Compound & System & Functional & Remark & Log10 of an upper bound on the high-pressure rate constant in s⁻¹ (200 °C) & Log10 of an upper bound on the high-pressure rate constant in s⁻¹ (300 °C) & Log10 of an upper bound on the high-pressure rate constant in s⁻¹ (400 °C) \\
\hline
gas-phase reaction Cu(acac)(NCMe) → Cu(acac) + MeCN & NCMe: acetonitrile, acac: acetylacetonato & a collision-limit estimate on r²SCAN-D4//PBE0-D3(BJ) & not checked against measurements & 0.3 & 3.1 & 5.1 \\